DFT results

intermetallic Ti2TaAl9 (space group C2/m, monoclinic), (100) surface, 13.7 Å film
functional: DFT-HSE06
remark: doubtful: it includes the strain energy of another functional's geometry
specific surface energy: 1.7 J/m²

intermetallic La4PdNi (space group P4/mcc, tetragonal), (101) surface, 7.1 Å film
functional: HSE03
remark: doubtful: it includes the strain energy of another functional's geometry
specific surface energy: 0.8 J/m²